Simulation summary

* Zr5Hf3N8 (P-6m2), ordered P-6m2 structure with 38% unlike-atom pairs: r2SCAN energy of formation -2.0 eV per atom